## amorphous In-Zn-O with In:Zn = 1:5, Zn atom (bonded to 4 O; to 5 O without the defect; 4.00 Å from the defect) at an O vacancy holding two H (charge 0; as two H on metals; the missing O was bonded to 4 Zn; nearest metals Zn at 1.7 Å, Zn at 2.0 Å, Zn at 2.1 Å, Zn at 2.6 Å and In at 3.1 Å)
HSE06 on r²SCAN geometries results
remark: such values missed their lab check; a learned potential made the glass
zinc-67 quadrupolar coupling C_Q: -10.5 MHz

## amorphous Ga-Zn-O with Ga:Zn = 1:2, Zn atom (bonded to 4 O at 1.92 to 2.02 Å), sample 7, generated by quenching, no defect introduced
HSE06 on r²SCAN geometries results
remark: such values missed their lab check; a learned potential made the glass
zinc-67 quadrupolar coupling C_Q: 23.1 MHz

## amorphous In-Ga-Zn oxide (In:Ga:Zn = 2:1:3), Zn atom (with a share of the trapped electrons; neighbours O at 1.90 and 2.01 Å; nearest metal In at 2.55 Å; 1.17 Å from the defect) at an O vacancy (charge 0; the missing O was bonded to 1 In and 2 Zn; nearest metals Zn at 1.2 Å, In at 1.8 Å, Zn at 2.5 Å, Zn at 3.3 Å and Zn at 3.3 Å)
HSE06 on r²SCAN geometries results
remark: such values missed their lab check; a learned potential made the glass
zinc-67 quadrupolar coupling C_Q: 45.6 MHz
quadrupolar asymmetry: 0.59

## amorphous In-Zn-O with In:Zn = 1:2, Zn atom (bonded to 4 O at 1.94 to 2.01 Å), sample 6, generated by quenching, no defect introduced
HSE06 on r²SCAN geometries results
remark: such values missed their lab check; a learned potential made the glass; the sign means little, as η is near 1
zinc-67 quadrupolar coupling C_Q: -11.4 MHz

## amorphous Ga-Zn oxide (Ga:Zn = 2:1), Zn atom (bonded to 4 O at 1.85 to 2.06 Å), defect-free, quenched sample 3
HSE06 on r²SCAN geometries results
remark: such values missed their lab check; a learned potential made the glass
zinc-67 quadrupolar coupling C_Q: -32.9 MHz

## amorphous Ga-Zn-O with Ga:Zn = 1:5, Zn atom (bonded to 4 O; 3.26 Å from the defect) at interstitial H (charge -1; as a hydroxyl; nearest metals Ga at 2.4 Å, Zn at 2.4 Å, Zn at 2.8 Å, Zn at 3.0 Å and Zn at 3.1 Å)
r2SCAN results
remark: such values missed their lab check; a learned potential made the glass; metals trap two of the electrons, and in HSE06 such forms are almost never as stable as charge +1; includes a lasting rearrangement of the glass
zinc-67 quadrupolar coupling C_Q: 20.5 MHz
quadrupolar asymmetry: 0.26

## amorphous In-Zn oxide (In:Zn = 1:3), Zn atom (bonded to 4 O at 1.96 to 2.04 Å) (the higher in coupling of 2 such), defect-free, quenched sample 6
HSE06 on r²SCAN geometries results
remark: such values missed their lab check; a learned potential made the glass
zinc-67 quadrupolar coupling C_Q: 11.7 MHz

## amorphous Ga-Zn-O with Ga:Zn = 1:1, Zn atom (bonded to 4 O; 3.74 Å from the defect) at an O vacancy holding two H (charge +2; as one H on metal and a hydroxyl; the missing O was bonded to 2 Ga and 1 Zn; nearest metals Zn at 1.7 Å, Ga at 1.8 Å, Ga at 3.0 Å, Ga at 3.1 Å and Ga at 3.6 Å)
HSE06 on r²SCAN geometries results
remark: such values missed their lab check; a learned potential made the glass; includes a lasting rearrangement of the glass
zinc-67 quadrupolar coupling C_Q: 29.1 MHz